First-principles data

w-AlN, vanadium at the aluminum position, 1×10^20 uncharged defects per cm³, each with 2 unpaired electrons by PBEsol (partly with r2SCAN force constants) + T-matrix and Boltzmann transport (remark: the same calculation in r2SCAN missed its lab check; leaves out scattering by the defect's spin or reorientation) => mode-averaged phonon-defect scattering rate at 2 THz with only the interatomic force constants (IFCs) perturbed 0.31 ns⁻¹, mode-averaged phonon-defect scattering rate at 3 THz with only the interatomic force constants (IFCs) perturbed 1.9 ns⁻¹, mode-averaged phonon-defect scattering rate at 4 THz with only the interatomic force constants (IFCs) perturbed 11 ns⁻¹, mode-averaged phonon-defect scattering rate at 6 THz with only the interatomic force constants (IFCs) perturbed 60 ns⁻¹, mode-averaged phonon-defect scattering rate at 8 THz with only the interatomic force constants (IFCs) perturbed 47 ns⁻¹, mode-averaged phonon-defect scattering rate at 12 THz with only the interatomic force constants (IFCs) perturbed 23 ns⁻¹
cubic diamond (C), chlorine at a substitutional site, q = +2, S = 1/2, n_def = 1 × 10²⁰ cm⁻³, no scattering by free electrons or holes by PBEsol (partly with r2SCAN force constants) + T-matrix and Boltzmann transport (remark: the same calculation in r2SCAN missed its lab check on dopants that give free carriers; leaves out scattering by the defect's spin or reorientation; from a small supercell, whose images affect the defect strongly; the force constants are rough) => mode-averaged phonon-defect scattering rate at 4 THz with only the interatomic force constants (IFCs) perturbed 21 ns⁻¹, mode-averaged phonon-defect scattering rate at 6 THz with only the interatomic force constants (IFCs) perturbed 400 ns⁻¹, mode-averaged phonon-defect scattering rate at 8 THz with only the interatomic force constants (IFCs) perturbed 58 ns⁻¹, mode-averaged phonon-defect scattering rate at 12 THz with only the interatomic force constants (IFCs) perturbed 95 ns⁻¹, mode-averaged phonon-defect scattering rate at 16 THz with only the interatomic force constants (IFCs) perturbed 170 ns⁻¹, mode-averaged phonon-defect scattering rate at 24 THz with only the interatomic force constants (IFCs) perturbed 110 ns⁻¹
monoclinic HfO2 in P21/c, interstitial Fe, charge +3, 3 unpaired electrons, no free-carrier scattering, 1e20 defects/cm³ by PBEsol (partly with r2SCAN force constants) + T-matrix and Boltzmann transport (remark: the same calculation in r2SCAN missed its lab check on dopants that give free carriers; the defect's scattering is probably a little low; leaves out scattering by the defect's spin or reorientation; the host's anharmonic force constants fit less well than usual) => mode-averaged phonon-defect scattering rate at 1.5 THz with only the interatomic force constants (IFCs) perturbed 6.7 ns⁻¹, mode-averaged phonon-defect scattering rate at 2 THz with only the interatomic force constants (IFCs) perturbed 21 ns⁻¹, mode-averaged phonon-defect scattering rate at 3 THz with only the interatomic force constants (IFCs) perturbed 70 ns⁻¹, mode-averaged phonon-defect scattering rate at 4 THz with only the interatomic force constants (IFCs) perturbed 100 ns⁻¹, mode-averaged phonon-defect scattering rate at 6 THz with only the interatomic force constants (IFCs) perturbed 120 ns⁻¹, mode-averaged phonon-defect scattering rate at 8 THz with only the interatomic force constants (IFCs) perturbed 120 ns⁻¹
rutile SnO2 in #136, carbon at the tin position, neutral, off-site C, vacancy–interstitial-like, defect concentration 1×10²⁰ cm⁻³ by PBEsol (partly with r2SCAN force constants) + T-matrix and Boltzmann transport (remark: the same calculation in r2SCAN missed its lab check) => mode-averaged phonon-defect scattering rate at 1.5 THz with only the interatomic force constants (IFCs) perturbed 11 ns⁻¹, mode-averaged phonon-defect scattering rate at 2 THz with only the interatomic force constants (IFCs) perturbed 57 ns⁻¹, mode-averaged phonon-defect scattering rate at 3 THz with only the interatomic force constants (IFCs) perturbed 150 ns⁻¹, mode-averaged phonon-defect scattering rate at 4 THz with only the interatomic force constants (IFCs) perturbed 170 ns⁻¹, mode-averaged phonon-defect scattering rate at 6 THz with only the interatomic force constants (IFCs) perturbed 160 ns⁻¹, mode-averaged phonon-defect scattering rate at 8 THz with only the interatomic force constants (IFCs) perturbed 140 ns⁻¹
diamond cubic Si in #227, arsenic at a substitutional site, defect charge +1, concentration 1e20 cm⁻³, carrier-phonon scattering not included by r2SCAN + T-matrix and Boltzmann transport (remark: this method missed its lab check on dopants that give free carriers) => mode-averaged phonon-defect scattering rate at 1 THz with only the interatomic force constants (IFCs) perturbed 0.00080 ns⁻¹, mode-averaged phonon-defect scattering rate at 1.5 THz with only the interatomic force constants (IFCs) perturbed 0.0062 ns⁻¹, mode-averaged phonon-defect scattering rate at 2 THz with only the interatomic force constants (IFCs) perturbed 0.028 ns⁻¹, mode-averaged phonon-defect scattering rate at 3 THz with only the interatomic force constants (IFCs) perturbed 0.30 ns⁻¹, mode-averaged phonon-defect scattering rate at 4 THz with only the interatomic force constants (IFCs) perturbed 3.6 ns⁻¹, mode-averaged phonon-defect scattering rate at 6 THz with only the interatomic force constants (IFCs) perturbed 2.5 ns⁻¹
cubic BAs in F-43m, interstitial N, charge +1, no free-carrier scattering, 1e20 defects/cm³ by HSE06 (partly with r2SCAN force constants) + T-matrix and Boltzmann transport (remark: the same calculation in r2SCAN missed its lab check on dopants that give free carriers; from a small supercell, whose images affect the defect strongly; rough, as an atom is too loosely held to be harmonic) => mode-averaged phonon-defect scattering rate at 1.5 THz with only the interatomic force constants (IFCs) perturbed 0.68 ns⁻¹, mode-averaged phonon-defect scattering rate at 2 THz with only the interatomic force constants (IFCs) perturbed 2.7 ns⁻¹, mode-averaged phonon-defect scattering rate at 3 THz with only the interatomic force constants (IFCs) perturbed 30 ns⁻¹, mode-averaged phonon-defect scattering rate at 4 THz with only the interatomic force constants (IFCs) perturbed 130 ns⁻¹, mode-averaged phonon-defect scattering rate at 6 THz with only the interatomic force constants (IFCs) perturbed 51 ns⁻¹, mode-averaged phonon-defect scattering rate at 8 THz with only the interatomic force constants (IFCs) perturbed 33 ns⁻¹
ZnInGaO4 in #160, chromium at the gallium position, ordered structure, charge state +1, 2 unpaired electrons, free-carrier scattering neglected, defect concentration 1 × 10²⁰ cm⁻³ by r2SCAN + T-matrix and Boltzmann transport (remark: this method missed its lab check on dopants that give free carriers; the defect's scattering is probably a little low; leaves out scattering by the defect's spin or reorientation; the real, disordered material conducts heat much less well) => mode-averaged phonon-defect scattering rate at 0.5 THz with only the interatomic force constants (IFCs) perturbed 0.0047 ns⁻¹, mode-averaged phonon-defect scattering rate at 1 THz with only the interatomic force constants (IFCs) perturbed 0.061 ns⁻¹, mode-averaged phonon-defect scattering rate at 1.5 THz with only the interatomic force constants (IFCs) perturbed 0.29 ns⁻¹, mode-averaged phonon-defect scattering rate at 2 THz with only the interatomic force constants (IFCs) perturbed 1.1 ns⁻¹, mode-averaged phonon-defect scattering rate at 3 THz with only the interatomic force constants (IFCs) perturbed 19 ns⁻¹, mode-averaged phonon-defect scattering rate at 4 THz with only the interatomic force constants (IFCs) perturbed 17 ns⁻¹
3C-SiC, interstitial lithium atom, defect charge +1, concentration 1e20 cm⁻³, carrier-phonon scattering not included by HSE06 (partly with r2SCAN force constants) + T-matrix and Boltzmann transport (remark: the same calculation in r2SCAN missed its lab check on dopants that give free carriers; the defect's scattering is probably a little low) => mode-averaged phonon-defect scattering rate at 2 THz with only the interatomic force constants (IFCs) perturbed 0.034 ns⁻¹, mode-averaged phonon-defect scattering rate at 3 THz with only the interatomic force constants (IFCs) perturbed 0.19 ns⁻¹, mode-averaged phonon-defect scattering rate at 4 THz with only the interatomic force constants (IFCs) perturbed 0.67 ns⁻¹, mode-averaged phonon-defect scattering rate at 6 THz with only the interatomic force constants (IFCs) perturbed 3.7 ns⁻¹, mode-averaged phonon-defect scattering rate at 8 THz with only the interatomic force constants (IFCs) perturbed 17 ns⁻¹, mode-averaged phonon-defect scattering rate at 12 THz with only the interatomic force constants (IFCs) perturbed 62 ns⁻¹
bixbyite In2O3 in #206, interstitial hydrogen atom, defect charge +1, concentration 1e20 cm⁻³, carrier-phonon scattering not included by r2SCAN + T-matrix and Boltzmann transport (remark: this method missed its lab check on dopants that give free carriers; the defect's scattering is probably a little low) => mode-averaged phonon-defect scattering rate at 0.5 THz with only the interatomic force constants (IFCs) perturbed 0.010 ns⁻¹, mode-averaged phonon-defect scattering rate at 1 THz with only the interatomic force constants (IFCs) perturbed 0.17 ns⁻¹, mode-averaged phonon-defect scattering rate at 1.5 THz with only the interatomic force constants (IFCs) perturbed 1.0 ns⁻¹, mode-averaged phonon-defect scattering rate at 2 THz with only the interatomic force constants (IFCs) perturbed 4.3 ns⁻¹, mode-averaged phonon-defect scattering rate at 3 THz with only the interatomic force constants (IFCs) perturbed 21 ns⁻¹, mode-averaged phonon-defect scattering rate at 4 THz with only the interatomic force constants (IFCs) perturbed 26 ns⁻¹
MgO in #225, manganese at the magnesium position, 1×10^20 uncharged defects per cm³, each with 5 unpaired electrons by PBEsol (partly with r2SCAN force constants) + T-matrix and Boltzmann transport (remark: the same calculation in r2SCAN missed its lab check; leaves out scattering by the defect's spin or reorientation) => mode-averaged phonon-defect scattering rate at 2 THz with only the interatomic force constants (IFCs) perturbed 0.029 ns⁻¹, mode-averaged phonon-defect scattering rate at 3 THz with only the interatomic force constants (IFCs) perturbed 0.15 ns⁻¹, mode-averaged phonon-defect scattering rate at 4 THz with only the interatomic force constants (IFCs) perturbed 0.49 ns⁻¹, mode-averaged phonon-defect scattering rate at 6 THz with only the interatomic force constants (IFCs) perturbed 2.9 ns⁻¹, mode-averaged phonon-defect scattering rate at 8 THz with only the interatomic force constants (IFCs) perturbed 29 ns⁻¹, mode-averaged phonon-defect scattering rate at 12 THz with only the interatomic force constants (IFCs) perturbed 40 ns⁻¹
wurtzite ZnO in P63mc, H on O's site, charge +1, no free-carrier scattering, 1e20 defects/cm³ by r2SCAN + T-matrix and Boltzmann transport (remark: this method missed its lab check on dopants that give free carriers; the defect's scattering is probably a little low; rough, as an atom is too loosely held to be harmonic) => mode-averaged phonon-defect scattering rate at 1.5 THz with only the interatomic force constants (IFCs) perturbed 13 ns⁻¹, mode-averaged phonon-defect scattering rate at 2 THz with only the interatomic force constants (IFCs) perturbed 94 ns⁻¹, mode-averaged phonon-defect scattering rate at 3 THz with only the interatomic force constants (IFCs) perturbed 39 ns⁻¹, mode-averaged phonon-defect scattering rate at 4 THz with only the interatomic force constants (IFCs) perturbed 52 ns⁻¹
zincblende AlAs, oxygen at the arsenic position, q = +1, O relaxed off-site, no electron–phonon scattering, defect density 1e20 cm⁻³ by r2SCAN + T-matrix and Boltzmann transport (remark: this method missed its lab check on dopants that give free carriers; the defect's scattering is probably a little low) => mode-averaged phonon-defect scattering rate at 0.5 THz with only the interatomic force constants (IFCs) perturbed 0.029 ns⁻¹, mode-averaged phonon-defect scattering rate at 1 THz with only the interatomic force constants (IFCs) perturbed 0.61 ns⁻¹, mode-averaged phonon-defect scattering rate at 1.5 THz with only the interatomic force constants (IFCs) perturbed 5.0 ns⁻¹, mode-averaged phonon-defect scattering rate at 2 THz with only the interatomic force constants (IFCs) perturbed 34 ns⁻¹, mode-averaged phonon-defect scattering rate at 3 THz with only the interatomic force constants (IFCs) perturbed 73 ns⁻¹, mode-averaged phonon-defect scattering rate at 4 THz with only the interatomic force constants (IFCs) perturbed 100 ns⁻¹